First-principles data

AsSBr (P21/m, No. 11) by MACE-MPA-0+D3(BJ) (machine-learned potential) -> GH 8.26 GPa, Young's modulus (Voigt–Reuss–Hill average) 22.10 GPa, Poisson's ratio from the Hill-averaged bulk and shear moduli 0.338
MgCdHgS3 (Imm2, No. 44) by PET-MAD-S 1.6 (machine-learned potential) -> GH 15.94 GPa, Young's modulus (Voigt–Reuss–Hill average) 43.79 GPa, Poisson's ratio from the Hill-averaged bulk and shear moduli 0.374, longitudinal sound speed in the polycrystalline material 4.032 km/s, polycrystalline transverse sound velocity 1.811 km/s, elastic-constant Debye temperature TD 208.9 K
Ag2CdSnSe2Te2 (Fmm2, No. 42) by PET-OMAD-S (machine-learned potential) -> GH 12.62 GPa, Young's modulus (Voigt–Reuss–Hill average) 34.66 GPa, Poisson's ratio from the Hill-averaged bulk and shear moduli 0.373, longitudinal sound speed in the polycrystalline material 3.235 km/s, polycrystalline transverse sound velocity 1.455 km/s, elastic-constant Debye temperature TD 157.4 K
Ba4AsTe2I (I4/mmm, No. 139) by PET-OMAD-S (machine-learned potential) -> GH 14.89 GPa, Young's modulus (Voigt–Reuss–Hill average) 37.94 GPa, c11 72.09 GPa, c12 7.61 GPa, c13 9.28 GPa, c33 56.69 GPa
InAlBSb3 (Pmn21, No. 31) by PET-OMAD-S (machine-learned potential) -> GH 28.27 GPa, Young's modulus (Voigt–Reuss–Hill average) 72.67 GPa, Poisson's ratio from the Hill-averaged bulk and shear moduli 0.285, empirically estimated Vickers hardness 4.268 GPa, longitudinal sound speed in the polycrystalline material 4.152 km/s, polycrystalline transverse sound velocity 2.276 km/s
Sr2AgAuO4 (C2/m, No. 12) by MACE-MPA-0+D3(BJ) (machine-learned potential) -> GH 32.42 GPa, Young's modulus (Voigt–Reuss–Hill average) 85.92 GPa, highest Γ-point phonon frequency of the simulation cell 485.8 1/cm, Poisson's ratio from the Hill-averaged bulk and shear moduli 0.325, longitudinal sound speed in the polycrystalline material 4.167 km/s, polycrystalline transverse sound velocity 2.120 km/s
CrCu3As2 (P-4m2, No. 115) by PET-OMat-S (machine-learned potential) -> GH 35.60 GPa, Young's modulus (Voigt–Reuss–Hill average) 95.98 GPa, c11 152.1 GPa, c12 65.29 GPa, c13 80.51 GPa, c33 206.4 GPa
Li2SiSe3 (Cc, No. 9) by SevenNet-l3i5 (machine-learned potential) -> GH 11.77 GPa, Young's modulus (Voigt–Reuss–Hill average) 30.84 GPa, Poisson's ratio from the Hill-averaged bulk and shear moduli 0.311, longitudinal sound speed in the polycrystalline material 3.624 km/s, polycrystalline transverse sound velocity 1.900 km/s, elastic-constant Debye temperature TD 220.3 K
ZrNbMoPd (F-43m) by MACE-MPA-0 (machine-learned potential) -> GH 40.11 GPa, Young's modulus (Voigt–Reuss–Hill average) 111.9 GPa, c11 231.6 GPa, c12 151.4 GPa, c44 40.12 GPa, Poisson's ratio from the Hill-averaged bulk and shear moduli 0.395
CoNiIr4 (P4/mmm, No. 123) by MACE-MPA-0 (machine-learned potential) -> GH 159.0 GPa, Young's modulus (Voigt–Reuss–Hill average) 406.3 GPa, c11 583.0 GPa, c12 160.9 GPa, c13 224.5 GPa, c33 385.4 GPa
Hf3Au2 (I4/mmm, No. 139) by PET-OMAD-S (machine-learned potential) -> GH 57.28 GPa, Young's modulus (Voigt–Reuss–Hill average) 149.3 GPa, c11 170.3 GPa, c12 116.2 GPa, c13 99.00 GPa, c33 169.3 GPa
YPd7 (Fm-3m, No. 225) by SevenNet-l3i5 (machine-learned potential) -> GH 46.35 GPa, Young's modulus (Voigt–Reuss–Hill average) 126.5 GPa, c11 188.5 GPa, c12 138.6 GPa, c44 70.11 GPa, Poisson's ratio from the Hill-averaged bulk and shear moduli 0.364
ZrGeTe (P4/nmm, No. 129) by PBEsol -> GH 64.23 GPa, Young's modulus (Voigt–Reuss–Hill average) 158.8 GPa, c11 166.6 GPa, c12 70.66 GPa, c13 72.77 GPa, c33 139.5 GPa
In6PAs4Sb (Pmm2, No. 25) by r²SCAN -> GH 27.73 GPa, Young's modulus (Voigt–Reuss–Hill average) 71.38 GPa, Poisson's ratio from the Hill-averaged bulk and shear moduli 0.287, empirically estimated Vickers hardness 4.187 GPa, longitudinal sound speed in the polycrystalline material 4.135 km/s, polycrystalline transverse sound velocity 2.259 km/s
Mg6SnPbNF (F-43m, No. 216) by PBEsol -> GH 33.30 GPa, Young's modulus (Voigt–Reuss–Hill average) 84.56 GPa, c11 104.5 GPa, c12 39.50 GPa, c44 33.83 GPa, Poisson's ratio from the Hill-averaged bulk and shear moduli 0.270
ZnCd2HgS4 (P-42m, No. 111) by Stillinger-Weber (force field) -> GH 32.87 GPa, Young's modulus (Voigt–Reuss–Hill average) 84.58 GPa, highest Γ-point phonon frequency of the simulation cell 413.9 1/cm, ΔH_mix relative to Cd3HgS4 (P-43m) and Zn3HgS4 (P-43m) 12.47 meV/atom, Poisson's ratio from the Hill-averaged bulk and shear moduli 0.287, longitudinal sound speed in the polycrystalline material 4.495 km/s
ScInAl2O6 (P-3m1, No. 164) by SevenNet-l3i5 (machine-learned potential) -> GH 90.54 GPa, Young's modulus (Voigt–Reuss–Hill average) 233.7 GPa, c11 288.3 GPa, c12 144.4 GPa, c13 129.2 GPa, c33 292.3 GPa
BaMg2AgAu (I4mm, No. 107) by PET-OMat-S (machine-learned potential) -> GH 14.34 GPa, Young's modulus (Voigt–Reuss–Hill average) 38.14 GPa, c11 49.51 GPa, c12 30.05 GPa, c13 30.52 GPa, c33 55.80 GPa
Mg6Ga2N (Fm-3m, No. 225) by PET-OMAD-S (machine-learned potential) -> GH 31.50 GPa, Young's modulus (Voigt–Reuss–Hill average) 79.26 GPa, c11 85.68 GPa, c12 39.06 GPa, c44 38.54 GPa, Poisson's ratio from the Hill-averaged bulk and shear moduli 0.258
CaPtSiGe2 (I4mm, No. 107) by PET-OMat-S (machine-learned potential) -> GH 27.64 GPa, Young's modulus (Voigt–Reuss–Hill average) 75.17 GPa, c11 118.7 GPa, c12 69.19 GPa, c13 76.19 GPa, c33 124.7 GPa
CaPtSiN (P4/nmm, No. 129) by PET-OMAD-S (machine-learned potential) -> GH 60.04 GPa, Young's modulus (Voigt–Reuss–Hill average) 155.5 GPa, c11 171.7 GPa, c12 106.1 GPa, c13 85.18 GPa, c33 249.6 GPa
NbIrZn (Cmcm, No. 63) by MACE-MPA-0 (machine-learned potential) -> GH 80.48 GPa, Young's modulus (Voigt–Reuss–Hill average) 210.3 GPa, Poisson's ratio from the Hill-averaged bulk and shear moduli 0.307, longitudinal sound speed in the polycrystalline material 4.892 km/s, polycrystalline transverse sound velocity 2.584 km/s, elastic-constant Debye temperature TD 340.6 K
ScIn2Ga2N5 (R3m, No. 160) by MACE-MPA-0 (machine-learned potential) -> GH 42.38 GPa, Young's modulus (Voigt–Reuss–Hill average) 113.7 GPa, c11 196.7 GPa, c12 85.53 GPa, c13 69.38 GPa, c33 234.1 GPa
MgCdHgSe3 (Cm) by PET-OMAD-S (machine-learned potential) -> GH 13.56 GPa, Young's modulus (Voigt–Reuss–Hill average) 37.22 GPa, Poisson's ratio from the Hill-averaged bulk and shear moduli 0.372, longitudinal sound speed in the polycrystalline material 3.403 km/s, polycrystalline transverse sound velocity 1.536 km/s, elastic-constant Debye temperature TD 170.6 K
K4PdPtS4 (Cm, No. 8) by revPBE0 -> GH 14.12 GPa, Young's modulus (Voigt–Reuss–Hill average) 37.17 GPa, highest Γ-point phonon frequency of the simulation cell 348.9 1/cm, ΔH_mix relative to K2PtS2 (Cmc21) and K2PdS2 (Cmc21) 0.049 meV/atom, Poisson's ratio from the Hill-averaged bulk and shear moduli 0.316, longitudinal sound speed in the polycrystalline material 3.734 km/s
Ba2RhVO6 (Fm-3m, No. 225) by PBEsol -> GH 92.77 GPa, Young's modulus (Voigt–Reuss–Hill average) 238.3 GPa, c11 295.2 GPa, c12 128.6 GPa, c44 99.66 GPa
Ge6S2Se3Te (C2/m, No. 12) by PET-OMat-S (machine-learned potential) -> GH 22.21 GPa, Young's modulus (Voigt–Reuss–Hill average) 54.46 GPa, Poisson's ratio from the Hill-averaged bulk and shear moduli 0.226, longitudinal sound speed in the polycrystalline material 3.513 km/s, polycrystalline transverse sound velocity 2.090 km/s, elastic-constant Debye temperature TD 240.4 K
Cs2NaTa3O9 (P-3m1, No. 164) by PBEsol -> GH 121.3 GPa, Young's modulus (Voigt–Reuss–Hill average) 301.7 GPa, c11 358.5 GPa, c12 110.4 GPa, c13 125.3 GPa
Li2ZnGeS4 (I-42m, No. 121) by PET-MAD-S 1.6 (machine-learned potential) -> GH 23.08 GPa, Young's modulus (Voigt–Reuss–Hill average) 59.62 GPa, c11 71.58 GPa, c12 47.38 GPa, c13 33.25 GPa, c33 62.88 GPa
SiGe3C4 (P-43m, No. 215) by r²SCAN -> GH 169.4 GPa, Young's modulus (Voigt–Reuss–Hill average) 395.6 GPa, highest Γ-point phonon frequency of the simulation cell 790.5 1/cm, ΔH_mix relative to SiC (F-43m) and GeC (F-43m) 5.352 meV/atom, Poisson's ratio from the Hill-averaged bulk and shear moduli 0.168, empirically estimated Vickers hardness 25.58 GPa
CdHg2Se2Te (Cmc21, No. 36) by PBEsol -> GH 13.61 GPa, Young's modulus (Voigt–Reuss–Hill average) 37.26 GPa, Poisson's ratio from the Hill-averaged bulk and shear moduli 0.369, longitudinal sound speed in the polycrystalline material 3.004 km/s, polycrystalline transverse sound velocity 1.369 km/s, elastic-constant Debye temperature TD 147.1 K
Mg2Zn2S3Te (Cmmm, No. 65) by PET-OMat-S (machine-learned potential) -> GH 34.50 GPa, Young's modulus (Voigt–Reuss–Hill average) 88.67 GPa, Poisson's ratio from the Hill-averaged bulk and shear moduli 0.285, longitudinal sound speed in the polycrystalline material 5.147 km/s, polycrystalline transverse sound velocity 2.823 km/s, elastic-constant Debye temperature TD 349.1 K